DFT results

atomic Cl on Cl-precovered Mo(321) (7.2 Cl/nm²), 1.11 nm² surface supercell / rev-vdW-DF2 / minimum adsorbate–surface Cl–Mo distance: 2.46 Å